| formula | space group | functional | result |
|---|---|---|---|
| IrRuCu2Al4 | P3m1 | PET-OMat-S (machine-learned potential) | elastic stiffness constant C44 45.51 GPa; Hill-averaged Poisson ratio 0.364; polycrystalline longitudinal sound velocity 5.189 km s⁻¹; transverse wave speed cT in a polycrystalline solid 2.400 km s⁻¹; elastic-constant Debye temperature TD 328.4 K |
| Cd2ZnHgTe4 | Pm | HSE06 | E_form -0.51 eV/atom |